DFT results

When VWCN (Pmn21) is calculated with HSEsol, the electronic DOS in a window of about ±0.2 eV centered on the Fermi energy is 0.067 states/eV per atom.

We ran DFT-r2SCAN on Na2In3BrCl4 (C2/m) and found that its mean electronic dielectric constant ε∞ is 4.275 and its long-wavelength refractive index n∞ averaged over polarisation directions is 2.068.